formula  symmetry  case  theory  remark  result
gas-phase reaction MoO2HI → MoO2 + HI  -  -  transition-state theory on PBE0-D3(BJ)  not checked against measurements; the saddle lies below the separated products; the products need a change of spin  log10 of the high-pressure rate constant in s⁻¹ (200 °C) -16.1; log10 of the high-pressure rate constant in s⁻¹ (300 °C) -10.3; log10 of the high-pressure rate constant in s⁻¹ (400 °C) -6.2
gaseous SiMe3(OEt)⁺  -  doublet, cation of: ethoxytrimethylsilane  ωB97X-D3(BJ)  -  zero-point energy 4.911 eV
substrate-free ZrO₂ film with a thickness of 5 cation layers, cut parallel to the (111) plane of the polar Pca21 crystal  -  bulk P ∥ c, 1×2 cell, 1 × [OH⁻(ads) on the +P face, H⁺(ads) on the −P face] per 92 Å² cell  r²SCAN+rVV10  not checked against measurements; includes the effect of the field from its faces' net charge  excess energy per surface area (mean of both faces, relative to the crystal and free H2O at 0 K) 1.354 J/m²; energy relative to the bulk monoclinic (P21/c) phase and free H2O at 0 K 421.5 meV per cation; energy change from the bare film (per pair of charges put on the faces, taking up H2O, negative if favorable) -2.684 eV
gas-phase reaction MoCl4(NH2) → MoCl3(NH2) + Cl  -  -  a collision-limit estimate on PBE0-D3(BJ)  not checked against measurements  log10 of an upper bound on the high-pressure rate constant in s⁻¹ (200 °C) -9.2; log10 of an upper bound on the high-pressure rate constant in s⁻¹ (300 °C) -4.5; log10 of an upper bound on the high-pressure rate constant in s⁻¹ (400 °C) -1.2
L12 Ni₃Ge  -  cell and coordinates from the r²SCAN meta-GGA  r²SCAN + SOC + Boltzmann transport with a constant mean free path  the same calculation in r2SCAN missed its lab check; the mean Hall coefficient's sign depends on the scattering that is assumed  ordinary weak-field Hall coefficient at 295 K (negative if electron-like) 0.898 ×10⁻¹⁰ m³/C
intact O₂ molecule in the interstitial space of amorphous In–Ga–Zn oxide (In/Ga/Zn = 4/2/3)  -  site bordering a void, geometry at charge 0: spin-triplet O₂, one O without metal bonds, the other with d(O–In) = 2.59 Å  HISS  a learned potential made the glass; not checked against measurements, and a related check on crystals missed; one site in one model; includes a lasting rearrangement of the glass  transition level below conduction band (0/-1) 1.34 eV; transition level below conduction band (-1/-2) 0.47 eV
isolated neutral Cr–Cr atom pair  -  lowest-energy state found, classical scattering from the repulsive branch, as a function of c.m. collision energy  scalar-relativistic r²SCAN  not checked against measurements  momentum-transfer cross section (at 100 eV) 2.74 Å²; momentum-transfer cross section (at 300 eV) 1.75 Å²; momentum-transfer cross section (at 1000 eV) 0.987 Å²; momentum-transfer cross section (at 3000 eV) 0.499 Å²
MoCl₂(CO)⁻ formation from gaseous MoCl₂(CO)₂ by electron-induced dipolar dissociation with loss of CO⁺  -  -  ωB97M-V//ωB97X-D3(BJ)  not checked against measurements  thermochemical threshold energy at 0 K 13.38 eV
O vacancy with added H near the interface of amorphous HfO2 on monolayer WSe2  -  a-HfO₂ side of interface 1, d = 2.0 Å  r²SCAN+rVV10  one site in one model; the defect moves or rebonds away from this site; includes a wider rearrangement of the stack; a lower structure may be missing; binding against interstitial H probably comes from the glass's unlike sites, not an attraction; not checked against measurements  binding energy (positive if bound) relative to interstitial H 5.3 Å into the amorphous HfO2 (Fermi level at mid-gap of monolayer WSe2) 0.87 eV
H diffusion away from the bulk at the Si-terminated IrSi(011) surface  -  axes b < a < c, the most weakly bound atom of an adsorbed layer of 10.2 H atoms/nm² (8 per cell), with the others left on the surface, from its most stable site up to 2.15 Å deep to that on the surface  RPBE on rescaled rev-vdW-DF2 geometries  not checked against measurements  overall barrier (without zero-point energy) 0.11 eV
La-substituted wurtzite GaN (33.3% cation-site substitution)  -  (0001)-oriented film at +1% biaxial strain, single Ga₃₂La₁₆N₄₈ special quasirandom structure  r²SCAN+rVV10  -  mean Bader charge of Ga 1.58 e; mean Bader charge of La 1.83 e; mean Bader charge of N -1.67 e
single Pd atom on unsupported monolayer hexagonal BN with one B vacancy at 2% equibiaxial tensile strain  -  -  rev-vdW-DF2 on r²SCAN+rVV10 geometries  not checked against measurements; leaving the opening costs more  barrier to pass through the sheet from where it lands 1.33 eV
gaseous VO2F  -  name: fluorodioxovanadium  ωB97X-D3(BJ)  -  V-O distance (center to ligand) 1.567 Å; V-F distance 1.765 Å; F-V-O angle 121 degrees; O-V-O angle 111 degrees
amorphous In-Zn-O with In:Zn = 1:2  -  O atom (bonded to 3 In and 2 Zn; 3.43 Å from the defect) at an O vacancy holding two H (charge +2; as one H on metal and a hydroxyl; the missing O was bonded to 2 In and 2 Zn; nearest metals Zn at 2.0 Å, In at 2.1 Å, In at 2.6 Å, Zn at 3.0 Å and Zn at 3.0 Å)  DFT (r2SCAN)  such values missed their lab check; a learned potential made the glass  quadrupole coupling C_Q of ¹⁷O -1.60 MHz; field-gradient asymmetry η 0.51
gas-phase DEA reaction WOI + e⁻ → WI + O⁻  -  -  CCSD(T)//ωB97X-D3(BJ)  not checked against measurements; some of this molecule's thresholds have a large triples correction  thermochemical threshold energy at 0 K 6.15 eV
Si₃N₄/Si(111) stack  -  N atom (bonded to 1 H at 1.01 Å and 2 Si at 1.70 to 1.75 Å; 4.6 Å into the amorphous Si3N4 from the interface) in a stack  r²SCAN ΔSCF on HSE06 geometries  atoms' shifts narrowly missed their lab check; one small model of the interface  core-level N 1s binding-energy shift (relative to the mean line inside the amorphous Si3N4) 0.37 eV
cyclo[CH2CH2CHCHCH] adsorbed on Hf/N-terminated HfN(100)  -  -  rev-vdW-DF2  the program warned about an electronic state  shortest bond from adsorbate C to surface Hf 2.53 Å; longest C-C bond length within the adsorbate 1.56 Å
Hg₁₉Cs₅  I4/m  cell and coordinates from the r²SCAN meta-GGA  r²SCAN + Boltzmann transport with a constant mean free path  this method missed its lab check  apparent carrier density from the size of the mean Hall coefficient at 295 K 0.233 ×10²² cm⁻³; Hall mobility at 295 K per nm of mean free path 5.93 cm²/(V s)
initially bare Al(110), after adsorbing 4.4 H per nm²  -  0.90 nm² cell  r²SCAN+rVV10  a rebuilt layer, which a real surface needn't reach  mean Bader charge (added H bonded to 2 Al) -0.85 e; mean H-Al bond length (added H bonded to 2 Al) 1.755 Å
amorphous indium gallium zinc oxide with an atomic ratio of In:Ga:Zn = 1:2:1  -  O atom (bonded to 2 Ga and 2 Zn at 1.82 to 2.32 Å), undefected host, quenched structure no. 2  LAK on r²SCAN geometries  such values missed their lab check; a learned potential made the glass; the sign means little, as η is near 1  quadrupole coupling C_Q of ¹⁷O 3.27 MHz
gas-phase dissociative ionization e⁻ + Sn(NEtMe)2 → Sn(NEtMe) + NEtMe⁺ (rearranged) + 2 e⁻  -  -  ωB97M-V//ωB97X-D3(BJ)  not checked against measurements  thermochemical threshold energy at 0 K 7.73 eV
aqueous oxidation of the Si-Si bond of SiH(GeH3)(SiH3)-SiH3 (a cluster model of SiGe) by HO2⁻  -  stepwise oxidative pathway, 1 M etchant, 3 added explicit waters  LC-ωPBE-D3(BJ)/SMD//B3LYP-D4  this method missed its lab check  Gibbs energy barrier at 25 °C (largest rise from the reactants or any minimum reached first) 71.5 kJ/mol; log10 of the Eyring rate per bond in s⁻¹ (25 °C, 1 mol/L of etchant) 0.3
Ga₀.₇₅Sc₀.₂₅N in the flat-layer P6_3/mmc-type hexagonal structure (planarity imposed), 4.17% of cation sites occupied by In  -  cell and ions relaxed to zero stress, single Ga₃₄Sc₁₂In₂N₄₈ SQS cell  HSE06 on r²SCAN+rVV10 geometries  not checked against measurements  highest filled level relative to the wurtzite phase's (aligned at the anions) 0.76 eV; lowest empty level relative to the wurtzite phase's (aligned at the anions) -0.01 eV
amorphous In-Ga-Zn oxide (In:Ga:Zn = 10:1:1)  -  O atom (bonded to 4 In; 2.97 Å from the defect) at an O vacancy holding one H (charge +1; as H on metal; the missing O was bonded to 4 In; nearest metals In at 2.1 Å, In at 2.2 Å, In at 2.3 Å, In at 2.6 Å and In at 3.5 Å)  DFT (r2SCAN)  not checked against measurements; a learned potential made the glass; without the cell's charged background, about 0.2 eV higher per unit of positive charge; with the core hole its sign may differ  initial-state O 1s binding-energy shift (relative to its element's mean in the defect-free film) -0.23 eV; initial-state O 1s binding-energy shift (relative to the same atom without the defect) -0.18 eV
freestanding rutile-type TiO₂ (P42/mnm) nanosheet with (110) faces and a thickness of 4 cation layers  -  clean film held at +2% biaxial lattice strain  r²SCAN+rVV10  not checked against measurements  surface energy (mean of both faces, relative to the equally strained crystal) 0.84 J/m²; magnitude of the difference between its faces' vacuum levels 0.00 eV
NH₂- and NH-covered beta-phase Si₃N₄(10-10) (4.5 and 4.5 per nm², respectively)  -  surface Si atom (bonded to 4 N; 1.7 Å below the surface's top heavy atom; one of 6 alike)  HSE06 ΔSCF on r²SCAN+rVV10 geometries  its lab check passed, but had no case like this  core-level Si 2p3/2 binding energy (from the vacuum level, calibrated to one measured line) 105.70 eV; core-level Si 2p3/2 binding-energy shift (relative to the substrate's own line) 0.11 eV
anion dissociation (RuO₂F₂⁻ → RuO₂F⁻ + F, gas phase)  -  -  ωB97M-V//ωB97X-D3(BJ)  not checked against measurements  dissociation energy at 0 K 3.41 eV
*CNH → *CN + *H over Ru(0001)  -  -  optB88-vdW//rev-vdW-DF2  not checked against measurements  reaction energy (each species adsorbed separately) -0.18 eV
one extra H2O molecule (intact or dissociated into two OH groups) in amorphous In-Ga-Zn-O (In:Ga:Zn = 1:3:2)  -  at a site beside a void where it rests at charge 0 as two hydroxyls, with O bonded to Zn at 2.03 Å, Zn at 2.07 Å, In at 2.17 Å, and O bonded to Zn at 1.98 Å, Ga at 2.03 Å, Fermi level at the conduction band minimum, against water vapour  HISS  a learned potential made the glass; not checked against measurements, and a related check on crystals missed; without dispersion; one site in one model; includes a lasting rearrangement of the glass  formation energy (charge 0) -0.89 eV
gas-phase reaction SnCl2(OH2) → SnCl2 + H2O  -  -  a collision-limit estimate on ωB97M-V//PBE0-D3(BJ)  not checked against measurements  log10 of an upper bound on the high-pressure rate constant in s⁻¹ (200 °C) 9.7; log10 of an upper bound on the high-pressure rate constant in s⁻¹ (300 °C) 10.9; log10 of an upper bound on the high-pressure rate constant in s⁻¹ (400 °C) 11.8
gaseous PMe2(OMe)  -  -  PBE0-D3(BJ)  -  dipole moment 0.67 D; HOMO energy -6.37 eV; calculated HOMO-LUMO gap 6.25 eV; zero-point energy 308.5 kJ/mol; standard entropy at 298 K 361 J/(mol K); harmonic wavenumber of the strongest infrared band 1122 cm-1
Ni(CH3CH(CH3)NCHCHNC(CH3)CH3)(iPr-dad) adsorbed on Ni(111)  -  iPr-dad: 1,4-diisopropyl-1,4-diazabutadiene  r²SCAN+rVV10//rev-vdW-DF2  the same calculation in rev-vdW-DF2 missed its lab check; its magnetic state may differ from rev-vdW-DF2's  formation energy (against Ni(s), CH4(g), NH3(g) and H2(g)) 14.35 eV